compound, symmetry, system, method, remark, substitution energy [eV]
δ′-dititanium nitride, -, "Ta at the Ti position, 1 in 20", BEEF-vdW, doubtful: it includes the strain energy of another functional's geometry, 0.73
monoclinic In5Ni2Zr, C2/m, "Co at the Ni position, 1 in 8", DFT (r2SCAN), -, 0.81
α-Ta2C, P-3m1, "Ce substituting for Ta, 1 in 18", DFT (PBEsol), -, 3.17
chalcopyrite ZGP, -, "Ti at the Ge position, 1 in 8", DFT (PBEsol), -, -0.23
orthorhombic Al4PtRu3, Pmmm, "Ga at the Al position (next to 6 Al, 2 Pt and 6 Ru), 1 in 16", r²SCAN+D3(BJ)-ATM+SOC, doubtful: it includes the strain energy of another functional's geometry, 0.82
cubic Pb2K2O3, I2_13, "Cl at the O position, 1 in 12", hybrid DFT (HSE06), doubtful: it includes the strain energy of another functional's geometry, 1.22
Ca2MgO3, Immm, "P substituting for O (site 2 of 2), 1 in 15", MS1, doubtful: it includes the strain energy of another functional's geometry, 6.56
Sr3Ag2Zn2P4, P-3m1, "Si substituting for P (4-fold site), 1 in 16", vdW-DF2, -, 1.38
monoclinic Al3In4P3As4, Cm, "Si at the Al position (site 2 of 3), 1 in 9", DFT (PBEsol), doubtful, 1.60
hexagonal Ru6YAs4, P-6m2, "Ge at the As position (9-fold site), 1 in 12", DFT (PBEsol), -, 0.22
Rb2NbCl6, Fm-3m, "S substituting for Cl, 1 in 24", hybrid DFT (HSE06), "doubtful: the cells may be in different spin or electronic states, so their differences needn't come from the stated change", -0.03
tetragonal platinum monosulfide, P4_2/m, "Na at the Pt position (site 1 of 3), 1 in 16", vdW-DF2, doubtful: it includes the strain energy of another functional's geometry, -0.61